{"formula": "cubic LaPd2Sb", "sg": "Fm-3m", "xc": "mBEEF", "atomic volume [Å^3/atom]": 20.9}
{"formula": "Hf2ZrVMn2Si4", "sg": "Cm", "case": "+1.6% uniaxial strain along [010]", "xc": "PBEsol", "atomic volume [Å^3/atom]": 15.0}